Calculated properties

DFT (r2SCAN) predicts that Li4US4 (C2/m) has an abs(m_spin) on U (SOC) of 1.76 μ_B.
r2SCAN+U gives K2PuBr6 (C2/m) an abs(m_spin) on Pu (SOC) of 3.83 μ_B.
r2SCAN+U gives MnCmO4 (I41/amd) an abs(m_spin) on Mn (SOC) of 1.62 μ_B and a size of the spin moment μ_S per curium atom with spin-orbit interaction included of 6.20 μ_B.
DFT (r2SCAN) gives CuHg2TeO6 (C2/m) an abs(m_spin) on Cu (SOC) of 0.64 μ_B.
r2SCAN+U+rVV10 predicts that Tl3CoBr5 (I4/mcm) has an abs(m_spin) on Co (SOC) of 2.58 μ_B.
r2SCAN+U gives Tl2MnF5 (P4/mmm) an abs(m_spin) on Mn (SOC) of 3.28 μ_B.
DFT (r2SCAN) gives Ti6Zn5Sn (Cmmm) an abs(m_spin) on Ti (SOC) of 0.81 μ_B.
DFT (r2SCAN) predicts that AgCrSnS4 (Imma) has an abs(m_spin) on Cr (SOC) of 2.76 μ_B.
r2SCAN+rVV10 predicts that K2Sc2PaS6 (C2/m) has an abs(m_spin) on Pa (SOC) of 0.77 μ_B and a total spin moment (SOC included) of 0.93 μB per formula unit.
DFT (r2SCAN) predicts that Tl2Sr2NpO6 (C2/m) has an abs(m_spin) on Np (SOC) of 0.93 μ_B and a total spin moment (SOC included) of 0.94 μB per formula unit.
DFT (r2SCAN) predicts that Ti5Ta4Nb2 (P-1) has an abs(m_spin) on Ti (SOC) of 0.50 μ_B and a total spin moment (SOC included) of 0.49 μB per formula unit.
DFT (r2SCAN) gives HfFe3Co8Ga4 (R-3m) an abs(m_spin) on Hf (SOC) of 0.18 μ_B, an abs(m_spin) on Fe (SOC) of 2.98 μ_B and a total spin moment (SOC included) of 16.39 μB per formula unit.
r2SCAN+U+rVV10 predicts that Cs3TlCo2Br8 (P-3m1) has an abs(m_spin) on Co (SOC) of 2.57 μ_B.
r2SCAN+U predicts that FeTe2O5 (Pna21) has an abs(m_spin) on Fe (SOC) of 3.48 μ_B.
r2SCAN+rVV10 gives K3U3GeS8 (R-3m) an abs(m_spin) on U (SOC) of 2.00 μ_B and a total spin moment (SOC included) of 6.65 μB per formula unit.
DFT (r2SCAN) gives Na4PtIn3O8 (C2/m) an abs(m_spin) on Pt (SOC) of 0.46 μ_B.
r2SCAN+U gives Cs2U3PuO12 (R-3m) an abs(m_spin) on Pu (SOC) of 3.35 μ_B and a total spin moment (SOC included) of 3.82 μB per formula unit.
r2SCAN+rVV10 gives Rb2CdNp2Se6 (C2/m) an abs(m_spin) on Np (SOC) of 2.84 μ_B.
DFT (r2SCAN) gives TlMn2S4 (P2/m) an abs(m_spin) on Mn (SOC) of 3.44 μ_B and a total spin moment (SOC included) of 6.99 μB per formula unit.
DFT (r2SCAN) gives RaGdSi4N7 (P63mc) an abs(m_spin) on Gd (SOC) of 6.84 μ_B and a total spin moment (SOC included) of 6.97 μB per formula unit.
r2SCAN+rVV10 predicts that PaOAt2 (R3m) has an abs(m_spin) on Pa (SOC) of 0.60 μ_B and a total spin moment (SOC included) of 0.97 μB per formula unit.
DFT (r2SCAN) gives Mn6NiPt (P4/mmm) an abs(m_spin) on Mn (SOC) of 3.73 μ_B, an abs(m_spin) on Ni (SOC) of 0.31 μ_B and a total spin moment (SOC included) of 7.94 μB per formula unit.
DFT (r2SCAN) gives Li2TaVSe4 (P-6m2) an abs(m_spin) on V (SOC) of 1.64 μ_B.
r2SCAN+U predicts that PbFe(SeO4)2 (C2/m) has an abs(m_spin) on Fe (SOC) of 3.44 μ_B.
DFT (r2SCAN) gives Eu(TeO3)Br (Pnma) an abs(m_spin) on Eu (SOC) of 5.91 μ_B and a total spin moment (SOC included) of 5.98 μB per formula unit.
DFT (r2SCAN) predicts that Ti6FeSb2 (P-62m) has an abs(m_spin) on Fe (SOC) of 1.49 μ_B and a total spin moment (SOC included) of 0.74 μB per formula unit.
r2SCAN+rVV10 predicts that Cs2NpTe3 (Cmcm) has an abs(m_spin) on Np (SOC) of 3.48 μ_B.
DFT (r2SCAN) gives Ce3Pt5Si (Imma) an abs(m_spin) on Ce (SOC) of 0.72 μ_B and a total spin moment (SOC included) of 2.26 μB per formula unit.
DFT (r2SCAN) gives Mg4Rh5Ir (P4/mmm) an abs(m_spin) on Ir (SOC) of 0.57 μ_B.
r2SCAN+rVV10 predicts that NaAg2IrCl8 (P2/m) has an abs(m_spin) on Ag (SOC) of 0.18 μ_B and a total spin moment (SOC included) of 1.08 μB per formula unit.
r2SCAN+rVV10 predicts that Fr2EuInI6 (Fm-3m) has an abs(m_spin) on Eu (SOC) of 6.70 μ_B.
DFT (r2SCAN) gives Li3CeBi2 (P-3m1) an abs(m_spin) on Ce (SOC) of 1.08 μ_B.